DFT results

Formula & Theory & ΔE$_{ST}$ (singlet minus triplet) [eV] \\
\hline
NV⁻ center in 3C-SiC with C at a back site under (−2, −2, 0)% strain & r2SCAN energies of spin-polarised determinants & 0.13 \\